Calculated properties

At the HSE12s+SOC level, Al1 Ga3 P1 Sb3 in #25 shows a computed E_g (direct) of 0.672 eV.
At the PET-OMat-S (machine-learned potential) level, the Sc-Au-Ni-Ga compound ScAuNiGa in #186 shows a G_H of 43.15 GPa, an isotropic Young's modulus in the Voigt–Reuss–Hill (VRH) scheme of 115.2 GPa, an elastic tensor component C11 of 179.5 GPa, an elastic tensor component C12 of 107.9 GPa, an elastic tensor component C13 of 72.87 GPa and an elastic tensor component C33 of 184.9 GPa.